Crystal; Method; Remark; Equilibrium charge state at midgap [e]; Upper limit of the stable charge-state range [e]; Lowest accessible stable charge state q [e]
Ti_Mo–V_Se complex in free-standing monolayer 2H-MoSe₂; dielectric-dependent range-separated hybrid r2SCAN; -; -1; 1; -2
complex of W-site vanadium and a neighboring hydrogen adatom in freestanding single-layer 2H-WS₂; HSE06; -; 0.00; 0.00; -1
Pt on W's site in free-standing monolayer 2H-WSe2; dielectric-dependent range-separated hybrid r2SCAN; a charge is only barely stable; 0.00; 1; -2
nickel adatom on a free-standing trigonal-prismatic (2H) MoS₂ monolayer; HSE06; -; 0.00; 1; 0.00
As on Te's site in free-standing monolayer 2H-MoTe2; dielectric-dependent range-separated hybrid r2SCAN; a charge is only barely stable; -1; 1; -1